Calculated properties

formula  space group  system  method  remark  result
SrLaCu2As2  P-3m1  -  optPBE-vdW  -  density of states within about 0.4 eV of the Fermi level 0.358 states/eV per atom
LaPdSi  I41md, tetragonal  -  MS-PBEl  doubtful: it includes the strain energy of another functional's geometry  formation energy -0.92 eV/atom
(100) Br2Cl4Rb2Ru surface  I4/mmm, tetragonal  3.6 Å thick  r2SCAN  -  electron affinity 5.47 eV
(100) Hg3STe2 surface  Cmc21, orthorhombic  13.4 Å thick  HSE03  -  calculated band gap 1.00 eV
MoRh2Zn  P4/mmm, tetragonal  -  LDA  -  elastic Debye temperature 464.6 K
ClIZr  Cm, monoclinic  -  rVV10  -  shear modulus (Hill average) 14.03 GPa; Young's modulus (Hill average) 35.71 GPa; Poisson's ratio (Hill average) 0.273
Al3BP2As2  Pmm2  neutral B vacancy, 72-atom cell  r2SCAN  doubtful  net spin moment of the cell 0.197 μB; largest spin moment on one atom 0.020 μB
(10-10) Pd6Sb2Si surface  P-62m, hexagonal  12.1 Å thick  r2SCAN  -  work function 4.65 eV
Al4N3P  P3m1  Ge substituting for P, 1 in 4  PBEsol  -  density of states within about 0.4 eV of the Fermi level 0.154 states/eV per atom
(110) AuMoZr2 surface  P4/mmm, tetragonal  4.8 Å thick  HSE06  doubtful  density of states within about 0.2 eV of the Fermi level 0.587 states/eV per atom
(100) K2PtSb2 surface  Cmcm, orthorhombic  13.8 Å thick  r²SCAN+D3(BJ)-ATM  -  electron affinity 2.37 eV
SnTi2Zn  P4/mmm, tetragonal  neutral V_Zn center, 32-site supercell, all Δμ = 0 relative to the elemental phases  HSE06  doubtful: it includes the strain energy of another functional's geometry  formation energy 1.95 eV
Ca2AlTaO6  P21/c  (010) surface, 5.4 Å film  rev-vdW-DF2  -  ionization potential 5.24 eV
(010) AlGa3Pt2Sc2 surface  Cm, monoclinic  8.4 Å thick  optB88-vdW  doubtful: it includes the strain energy of another functional's geometry  surface energy 1.61 J/m2
Cu5Ga7Sc  C2, monoclinic  neutral V_Ga center (next to 6 Cu, 7 Ga and 1 Sc), 26-site supercell, all Δμ = 0 relative to the elemental phases  PET-OMat-S (machine-learned potential)  -  formation energy 1.25 eV
HfMoN6Zr4  P3m1, trigonal  -  vdW-DF2  -  density of states within about 0.4 eV of the Fermi level 0.429 states/eV per atom
(110) Nb2Ta9 surface  C2/m, monoclinic  8.9 Å thick  r²SCAN+SOC  -  work function 4.13 eV
Al2C2Ti3W  P3m1, trigonal  -  r2SCAN  -  density of states within about 0.2 eV of the Fermi level 0.349 states/eV per atom
K2HOCl  P21/m  -  WC  -  electron effective mass 0.47 m_e
Fe3Ga2  R-3m  (11-20) surface, 6.1 Å film  r2SCAN  -  magnetic moment 1.57 μB/atom
Bi2NiTi6  P31m, trigonal  neutral V_Ti center (13-fold site), 27-site supercell, all Δμ = 0 relative to the elemental phases  PBEsol  -  formation energy 1.79 eV
VNiGa  I4mm  (110) surface, 11.3 Å film  HSE06  -  calculated band gap 0.00 eV
BaFeO6Te  P312, trigonal  neutral Te_i center, 27-site supercell, all Δμ = 0 relative to the elemental phases  PBEsol  doubtful  formation energy 3.94 eV
(0001) InPd3 surface  P63/mmc, hexagonal  15.9 Å thick  HSE06  doubtful: it includes the strain energy of another functional's geometry  surface energy 1.21 J/m2